Simulation summary

Calculations on a Ga atom (bonded to 4 O; 3.32 Å from the defect) at an O vacancy (charge 0; the missing O was bonded to 1 In, 1 Ga and 2 Zn; nearest metals Zn at 1.5 Å, Ga at 2.0 Å, Zn at 2.3 Å, In at 2.9 Å and Ga at 3.3 Å) in InGaZnO4 in the amorphous phase with LAK on r2SCAN geometries (remark: such values missed their lab check; a learned potential made the glass) yield a quadrupole interaction constant C_Q of the ⁷¹Ga nucleus of -24.3 MHz.